Computed values

wurtzite InN (P63mc), Re on In's site by HSE06 + a hydrogenic model with r2SCAN's band mass (remark: an unsure finite-size correction; spin-orbit coupling matters here, and is left out; less sure for a partly filled d or f shell; this method missed its lab check) -> transition level ε(+4/+3) measured from the VBM 0.59 eV, transition level ε(+4/+3) measured down from the CBM 0.09 eV, transition level ε(+3/+2) measured from the VBM 0.63 eV, transition level ε(+3/+2) measured down from the CBM 0.05 eV, transition level ε(+2/+1) measured from the VBM 0.66 eV, transition level ε(+2/+1) measured down from the CBM 0.02 eV
wurtzite AlN (P63mc), Ca on Al's site next to a vacancy of Al, net spin 0 μB at charge 0 and 1 μB at charge -1 by HISS (remark: this method missed its lab check) -> acceptor ionization energy (0/−1) 2.46 eV, transition level ε(0/−1) measured down from the CBM 4.15 eV
θ-Al2O3 (C2/m), Hf on Al's site next to interstitial H, in its lowest form at each charge by r²SCAN (remark: not checked against measurements) -> acceptor ionization energy (0/−1) 5.27 eV, pressure coefficient of ε(0/-1) − EV 11 meV/GPa, pressure derivative of the (0/-1) level depth below the conduction-band minimum 34 meV/GPa
hexagonal GeO₂, Y_{Ge}, M_tot = 1 μ_B at q = +2, M_tot = 2 μ_B at q = +1 by HSE (remark: it has rearranged away from the named sites; the same atoms are lower as another defect; the spin is unsure; may be a broken-symmetry spin state) -> transition level ε(+2/+1) measured from the VBM 0.55 eV, transition level ε(+2/+1) measured down from the CBM 5.03 eV
4H-CSi, Si_{C}-Sc_{Si}, lowest formation energy configuration for each q by DD-r2SCAN (remark: its two charges lie on unlike sites or axes; not checked against measurements) -> transition level ε(+1/0) measured from the VBM 0.92 eV, pressure coefficient of ε(+1/0) − EV 33 meV/GPa, pressure derivative of the (+1/0) level depth below the conduction-band minimum -30 meV/GPa
complex of Hf_Mo and a nearby H adatom in unsupported monolayer 2H-MoSe₂ by rev-vdW-DF2 (remark: depends on the cell's size; the same atoms are lower as another defect; such values missed their lab check) -> transition level ε(+1/0) measured from the VBM -0.23 eV, donor ionization energy (+1/0) 1.72 eV, absolute (+1/0) transition level (vacuum level = 0) -5.76 eV
GaP, Hᵢ, total magnetic moment 1 μB for q = 0 and 0 μB for q = -1, metastable configuration at q = -1 by HSE (remark: one charge is never the lowest (negative U)) -> acceptor ionization energy (0/−1) 1.62 eV, transition level ε(0/−1) measured down from the CBM 0.64 eV
zircon-type HfO₄Si, Na_{Si} by HSE (remark: the host's gap may be too narrow) -> transition level ε(+1/0) measured from the VBM 1.78 eV, donor ionization energy (+1/0) 5.46 eV, transition level ε(0/−3) measured from the VBM 2.64 eV, transition level ε(0/−3) measured down from the CBM 4.60 eV
Al₃N₄Y (Cm, monoclinic), Ba_{Al}, ordered alloy, Wyckoff position 2a, coordinated by 4 N at an average distance of 1.96 Å by HSE (remark: the carriers may be the host's own; a charge may not be stable; the host's gap may be too narrow; not checked against measurements) -> transition level ε(+1/0) measured from the VBM 0.37 eV, donor ionization energy (+1/0) 3.36 eV
cubic O₃Sc₂, Zr_{Sc}-Zr_{Sc}, lowest formation energy configuration for each q by DD-r2SCAN (remark: the pair may not be bound; not checked against measurements) -> transition level ε(+2/0) measured from the VBM 5.34 eV, pressure coefficient of ε(+2/0) − EV 5 meV/GPa, pressure derivative of the (+2/0) level depth below the conduction-band minimum 3 meV/GPa
zinc-blende ZnSe (F-43m), Pb on Zn's site, in its lowest form at each charge by HSE (remark: not checked against measurements) -> transition level ε(+1/0) measured from the VBM 0.89 eV, pressure coefficient of ε(+1/0) − EV 13 meV/GPa, pressure derivative of the (+1/0) level depth below the conduction-band minimum 59 meV/GPa
Mo interstitial in a-Y₂Si₂O₇, averaged over the lowest-energy site in each cell by PBEsol on r2SCAN geometries (remark: not checked against measurements; a learned potential made the glass) -> transition level ε(+5/+4) measured from the VBM 0.73 eV, transition level ε(+4/+3) measured from the VBM 1.55 eV, transition level ε(+3/+2) measured from the VBM 2.22 eV, transition level ε(+2/+1) measured from the VBM 2.43 eV, transition level ε(+1/0) measured from the VBM 3.10 eV